r2SCAN+U run on βII-Li2MnSiO4, at 300 K finished: median phonon mean free path for heat conduction = 66 nm, median group velocity vg of the heat carriers = 3.3 km/s, median lifetime of heat-carrying phonons = 17 ps
r2SCAN+rVV10 and r2SCAN run on Sr4BiSbO (I4mm, no. 107) finished: elastic tensor component C11 = 91.2 GPa, elastic tensor component C12 = 22.6 GPa, elastic tensor component C13 = 23.5 GPa, elastic tensor component C33 = 59.9 GPa, elastic tensor component C44 = 25.7 GPa, elastic tensor component C66 = 36.1 GPa
r2SCAN+rVV10 run on C5H6O6U (P21/c) finished: largest phonon frequency in the Brillouin zone = 3134 cm-1, average phonon wavenumber = 969 cm-1, equivalent Debye temperature for the first phonon frequency moment = 1858 K, max. phononic bandgap width = 1415 cm-1, ZPE = 180.2 meV/atom, gravimetric heat capacity at constant volume (298 K) = 0.506 J g⁻¹ K⁻¹
HSE06 + SOC run on Y4C7 (P21/c, no. 14), free holes finished: absolute Seebeck coefficient S(T = 600 K) at doping level N = 1e+18 cm⁻³ = 96 μV/K, absolute Seebeck coefficient S(T = 600 K) at doping level N = 1e+19 cm⁻³ = 302 μV/K, absolute Seebeck coefficient S(T = 600 K) at doping level N = 1e+20 cm⁻³ = 142 μV/K, absolute Seebeck coefficient S(T = 600 K) at doping level N = 1e+21 cm⁻³ = 62 μV/K
r2SCAN+rVV10 run on BaTe2F10 (C2/c) finished: square root of the a-axis mean-square displacement of F at 298 K = 0.164 Å, rms vibrational amplitude of F in the b direction at 298 K = 0.142 Å, root mean square atomic displacement (F, ∥ c, 298 K) = 0.164 Å
r2SCAN+rVV10 and r2SCAN run on Cs2Hg3I8 (Cm, no. 8) finished: elastic tensor component C46 = -2.5 GPa
r2SCAN run on Dy2OS2 (Pnma) finished: centre of the most intense infrared absorption band = 189 cm-1, intensity of the strongest infrared line = 606 km/mol, total infrared intensity = 3338 km/mol, highest infrared-active longitudinal optical mode frequency = 538 cm-1
r2SCAN run on Y2AgCuO4 (P-6m2, no. 187) finished: Raman shift Δν̃ of the most intense peak = 606 cm-1, percentage share of the strongest Raman line in the spectrum's area = 44, Raman efficiency of the strongest peak = 170 ×10⁻⁹ per cm per sr, combined scattering efficiency of all Raman-active modes = 380 ×10⁻⁹ per cm per sr, average electronic contribution to the dielectric constant = 4.63
r2SCAN+U run on Mn(SO2)2(AsF6)2 (Fdd2) finished: computed direct gap Eg^dir = 3.02 eV
r2SCAN+rVV10 and r2SCAN run on In7S10 (R32) (remark: signs depend on the cell's orientation) finished: piezoelectric coefficient e11 = 0.22 C m⁻², piezoelectric coefficient e14 = -0.04 C m⁻²
r2SCAN run on IrPSe (Pca21, no. 29) finished: Fröhlich α (electrons) = 0.177, polaron binding energy for electrons = 7.9 meV, polaron effective mass m*p (electron) = 0.63 m_e, Fröhlich electron-phonon coupling parameter for holes = 0.211, binding energy of the hole polaron = 9.4 meV, hole-polaron mass m_pol = 0.84 m_e
r2SCAN run on Ti6Si2B (P-62m) finished: resistivity ρ at 300 K = 28.0 μΩ·cm